Relaxed structures from a DFT study of W(CO)6 adsorbed on Ge(100)-(2×1), with one H on each dimer atom

They can include metastable forms and reference structures, such as a clean host or a free molecule. Learned potentials proposed many of the starting structures, and made any amorphous part.

A slab (C6Ge56H24O6W), relaxed in r2SCAN+rVV10 with the first 32 atoms held:
93
Lattice="11.3135 0 0 0 11.3135 0 0 0 32" pbc="T T F"
H 3.677 0.849 5.007
H 9.331 0.846 5
H 4.808 1.98 5.007
H 10.467 1.982 5
H 0.846 3.674 5
H 6.505 3.677 5.007
H 1.982 4.811 5
H 7.637 4.808 5.007
H 3.674 6.503 5
H 9.334 6.505 5.007
H 4.811 7.639 5
H 10.465 7.637 5.007
H 0.849 9.334 5.007
H 6.503 9.331 5
H 1.98 10.465 5.007
H 7.639 10.467 5
Ge 2.828 0 5.937
Ge 8.485 0 5.937
Ge 0 2.828 5.937
Ge 5.657 2.828 5.937
Ge 2.828 5.657 5.937
Ge 8.485 5.657 5.937
Ge 0 8.485 5.937
Ge 5.657 8.485 5.937
Ge 1.414 1.414 7.352
Ge 7.071 1.414 7.352
Ge 4.243 4.243 7.352
Ge 9.899 4.243 7.352
Ge 1.414 7.071 7.352
Ge 7.071 7.071 7.352
Ge 4.243 9.899 7.352
Ge 9.899 9.899 7.352
Ge 11.291 0.022 8.759
Ge 8.507 2.807 8.759
Ge 2.806 2.851 8.757
Ge 0.022 5.635 8.757
Ge 5.635 5.679 8.759
Ge 2.851 8.463 8.758
Ge 8.462 8.507 8.758
Ge 5.679 11.291 8.758
Ge 4.242 1.415 10.081
Ge 7.07 4.243 10.085
Ge 9.899 7.071 10.082
Ge 1.415 9.899 10.085
Ge 9.899 1.414 10.254
Ge 1.415 4.243 10.253
Ge 4.243 7.072 10.256
Ge 7.07 9.899 10.254
Ge 2.83 0.001 11.444
Ge 5.654 2.828 11.445
Ge 8.486 5.658 11.445
Ge -0.001 8.483 11.444
Ge 8.484 -0.001 11.713
Ge 0.001 2.829 11.712
Ge 2.829 5.657 11.714
Ge 5.657 8.486 11.717
Ge 1.497 1.334 13
Ge 6.987 1.496 13.001
Ge 4.32 4.158 13.003
Ge 9.819 4.326 13
Ge 7.158 6.993 13.004
Ge 1.329 7.149 13.002
Ge 9.98 9.816 13
Ge 4.165 9.986 13.003
Ge 6.196 5.118 14.243
Ge 2.289 9.024 14.241
Ge 5.123 0.538 14.263
Ge 3.358 2.296 14.263
Ge 7.959 3.355 14.258
Ge 10.781 6.187 14.263
Ge 9.023 7.952 14.263
Ge 0.526 10.787 14.258
H 5.496 0.18 15.711
H 2.982 2.657 15.709
H 8.327 2.986 15.705
H 5.82 5.492 15.687
H 11.143 5.812 15.709
H 8.665 8.326 15.711
H 2.664 8.648 15.685
H 0.158 11.155 15.705
O 5.793 8.625 15.936
O 2.718 5.544 16.17
C 5.283 8.118 16.826
C 3.289 6.118 16.979
C 5.796 5.737 18.428
W 4.34 7.179 18.379
C 2.89 8.628 18.415
O 6.609 4.936 18.483
O 2.085 9.437 18.463
C 5.421 8.276 19.731
C 3.361 6.204 19.894
O 6.026 8.892 20.479
O 2.812 5.658 20.733

A slab (C6Ge56H24O6W), relaxed in r2SCAN+rVV10 with the first 32 atoms held:
93
Lattice="11.3135 0 0 0 11.3135 0 0 0 32" pbc="T T F"
H 3.677 0.849 5.007
H 9.331 0.846 5
H 4.808 1.98 5.007
H 10.467 1.982 5
H 0.846 3.674 5
H 6.505 3.677 5.007
H 1.982 4.811 5
H 7.637 4.808 5.007
H 3.674 6.503 5
H 9.334 6.505 5.007
H 4.811 7.639 5
H 10.465 7.637 5.007
H 0.849 9.334 5.007
H 6.503 9.331 5
H 1.98 10.465 5.007
H 7.639 10.467 5
Ge 2.828 0 5.937
Ge 8.485 0 5.937
Ge 0 2.828 5.937
Ge 5.657 2.828 5.937
Ge 2.828 5.657 5.937
Ge 8.485 5.657 5.937
Ge 0 8.485 5.937
Ge 5.657 8.485 5.937
Ge 1.414 1.414 7.352
Ge 7.071 1.414 7.352
Ge 4.243 4.243 7.352
Ge 9.899 4.243 7.352
Ge 1.414 7.071 7.352
Ge 7.071 7.071 7.352
Ge 4.243 9.899 7.352
Ge 9.899 9.899 7.352
Ge 11.291 0.021 8.758
Ge 8.507 2.806 8.758
Ge 2.806 2.851 8.757
Ge 0.022 5.634 8.757
Ge 5.636 5.679 8.758
Ge 2.851 8.463 8.758
Ge 8.463 8.507 8.758
Ge 5.679 11.291 8.758
Ge 4.243 1.414 10.082
Ge 7.071 4.242 10.085
Ge 9.899 7.069 10.082
Ge 1.414 9.899 10.084
Ge 9.896 1.411 10.255
Ge 1.414 4.242 10.253
Ge 4.244 7.072 10.254
Ge 7.072 9.9 10.255
Ge 2.829 0.001 11.444
Ge 5.655 2.828 11.444
Ge 8.486 5.656 11.446
Ge 0 8.482 11.443
Ge 11.311 2.826 11.709
Ge 2.829 5.657 11.711
Ge 5.659 8.487 11.715
Ge 8.483 11.311 11.721
Ge 1.496 1.337 12.998
Ge 6.981 1.495 13.005
Ge 4.323 4.162 13
Ge 9.822 4.323 13.001
Ge 7.156 6.989 13.004
Ge 1.333 7.151 12.999
Ge 9.98 9.809 13.003
Ge 4.161 9.985 13.004
Ge 7.948 3.367 14.247
Ge 0.539 10.777 14.241
Ge 5.113 0.54 14.265
Ge 3.352 2.304 14.262
Ge 6.184 5.13 14.261
Ge 10.79 6.18 14.262
Ge 9.026 7.941 14.264
Ge 2.301 9.012 14.259
H 5.467 0.169 15.714
H 2.98 2.682 15.705
H 8.331 2.995 15.691
H 5.813 5.5 15.707
H 11.168 5.809 15.705
H 8.656 8.295 15.714
H 2.67 8.643 15.706
O 8.323 11.149 15.68
H 0.167 11.162 15.683
O 0.067 2.868 16.582
C 8.756 0.241 16.659
C 10.732 2.2 17.247
W 9.542 0.982 18.39
C 8.083 2.421 18.449
O 0.454 10.005 18.403
C 10.979 10.831 18.386
O 7.262 3.215 18.497
C 8.325 11.049 19.468
C 10.345 1.745 20.118
O 7.642 10.345 20.055
O 10.789 2.169 21.081

A slab (C6Ge56H24O6W), relaxed in r2SCAN+rVV10 with the first 32 atoms held:
93
Lattice="11.3135 0 0 0 11.3135 0 0 0 32" pbc="T T F"
H 3.677 0.849 5.007
H 9.331 0.846 5
H 4.808 1.98 5.007
H 10.467 1.982 5
H 0.846 3.674 5
H 6.505 3.677 5.007
H 1.982 4.811 5
H 7.637 4.808 5.007
H 3.674 6.503 5
H 9.334 6.505 5.007
H 4.811 7.639 5
H 10.465 7.637 5.007
H 0.849 9.334 5.007
H 6.503 9.331 5
H 1.98 10.465 5.007
H 7.639 10.467 5
Ge 2.828 0 5.937
Ge 8.485 0 5.937
Ge 0 2.828 5.937
Ge 5.657 2.828 5.937
Ge 2.828 5.657 5.937
Ge 8.485 5.657 5.937
Ge 0 8.485 5.937
Ge 5.657 8.485 5.937
Ge 1.414 1.414 7.352
Ge 7.071 1.414 7.352
Ge 4.243 4.243 7.352
Ge 9.899 4.243 7.352
Ge 1.414 7.071 7.352
Ge 7.071 7.071 7.352
Ge 4.243 9.899 7.352
Ge 9.899 9.899 7.352
Ge 11.291 0.022 8.759
Ge 8.507 2.807 8.758
Ge 2.806 2.851 8.757
Ge 0.022 5.635 8.757
Ge 5.634 5.679 8.759
Ge 2.85 8.463 8.758
Ge 8.462 8.508 8.758
Ge 5.679 11.291 8.757
Ge 4.242 1.415 10.081
Ge 7.07 4.244 10.085
Ge 9.899 7.071 10.081
Ge 1.415 9.899 10.085
Ge 9.899 1.415 10.254
Ge 1.414 4.243 10.253
Ge 4.242 7.071 10.255
Ge 7.07 9.899 10.254
Ge 2.83 0.002 11.444
Ge 5.654 2.828 11.444
Ge 8.485 5.659 11.444
Ge -0.001 8.484 11.444
Ge 8.484 0 11.712
Ge 0 2.83 11.712
Ge 2.827 5.657 11.715
Ge 5.656 8.486 11.715
Ge 1.497 1.334 13
Ge 6.987 1.496 13
Ge 4.32 4.157 13.003
Ge 9.818 4.327 13
Ge 7.156 6.994 13.003
Ge 1.328 7.149 13.003
Ge 9.979 9.816 13
Ge 4.164 9.986 13.003
Ge 6.195 5.118 14.241
Ge 2.288 9.025 14.241
Ge 5.124 0.535 14.263
Ge 3.359 2.294 14.263
Ge 7.958 3.356 14.257
Ge 10.778 6.189 14.263
Ge 9.019 7.954 14.263
Ge 0.525 10.788 14.257
H 5.499 0.176 15.71
H 2.984 2.654 15.71
H 8.326 2.987 15.704
H 5.819 5.494 15.685
H 11.137 5.815 15.71
H 8.66 8.329 15.71
H 2.664 8.65 15.684
H 0.157 11.156 15.704
O 2.702 5.533 16.044
O 5.779 8.612 16.047
C 3.241 6.072 16.897
C 5.239 8.072 16.899
C 5.69 5.625 18.422
W 4.238 7.072 18.378
C 2.788 8.521 18.421
O 6.499 4.82 18.475
O 1.981 9.328 18.472
C 3.202 6.034 19.811
C 5.271 8.109 19.814
O 2.62 5.451 20.602
O 5.85 8.691 20.608

A slab (C6Ge56H24O6W), relaxed in r2SCAN+rVV10 with the first 32 atoms held:
93
Lattice="11.3135 0 0 0 11.3135 0 0 0 32" pbc="T T F"
H 3.677 0.849 5.007
H 9.331 0.846 5
H 4.808 1.98 5.007
H 10.467 1.982 5
H 0.846 3.674 5
H 6.505 3.677 5.007
H 1.982 4.811 5
H 7.637 4.808 5.007
H 3.674 6.503 5
H 9.334 6.505 5.007
H 4.811 7.639 5
H 10.465 7.637 5.007
H 0.849 9.334 5.007
H 6.503 9.331 5
H 1.98 10.465 5.007
H 7.639 10.467 5
Ge 2.828 0 5.937
Ge 8.485 0 5.937
Ge 0 2.828 5.937
Ge 5.657 2.828 5.937
Ge 2.828 5.657 5.937
Ge 8.485 5.657 5.937
Ge 0 8.485 5.937
Ge 5.657 8.485 5.937
Ge 1.414 1.414 7.352
Ge 7.071 1.414 7.352
Ge 4.243 4.243 7.352
Ge 9.899 4.243 7.352
Ge 1.414 7.071 7.352
Ge 7.071 7.071 7.352
Ge 4.243 9.899 7.352
Ge 9.899 9.899 7.352
Ge 11.292 0.021 8.758
Ge 8.507 2.807 8.758
Ge 2.806 2.851 8.757
Ge 0.023 5.634 8.757
Ge 5.635 5.679 8.759
Ge 2.851 8.463 8.758
Ge 8.463 8.507 8.758
Ge 5.679 11.291 8.757
Ge 4.242 1.414 10.081
Ge 7.071 4.243 10.084
Ge 9.9 7.071 10.081
Ge 1.415 9.899 10.085
Ge 9.899 1.414 10.254
Ge 1.415 4.243 10.253
Ge 4.243 7.071 10.255
Ge 7.07 9.899 10.254
Ge 2.831 0 11.444
Ge 5.655 2.827 11.444
Ge 8.486 5.658 11.444
Ge 0 8.483 11.444
Ge 0.001 2.829 11.712
Ge 2.828 5.657 11.714
Ge 5.657 8.486 11.716
Ge 8.484 11.312 11.713
Ge 1.498 1.333 13
Ge 6.987 1.495 13
Ge 4.32 4.157 13.002
Ge 9.819 4.326 12.999
Ge 7.158 6.993 13.002
Ge 1.329 7.148 13.003
Ge 9.98 9.815 13
Ge 4.165 9.985 13.003
Ge 6.196 5.117 14.24
Ge 2.289 9.024 14.242
Ge 5.125 0.536 14.263
Ge 3.359 2.295 14.262
Ge 7.959 3.354 14.257
Ge 10.78 6.187 14.262
Ge 9.021 7.952 14.263
Ge 0.527 10.787 14.257
H 5.499 0.177 15.71
H 2.985 2.655 15.709
H 8.327 2.986 15.704
H 5.819 5.492 15.682
H 11.14 5.812 15.709
H 8.663 8.326 15.71
H 2.664 8.648 15.686
H 0.158 11.155 15.704
O 5.79 8.614 15.996
O 2.712 5.538 16.092
C 3.269 6.086 16.928
C 5.268 8.084 16.865
C 5.75 5.653 18.408
W 4.3 7.102 18.376
C 2.854 8.555 18.432
O 6.56 4.848 18.454
O 2.052 9.366 18.491
C 3.293 6.083 19.843
C 5.368 8.153 19.775
O 5.968 8.743 20.547
O 2.729 5.51 20.655
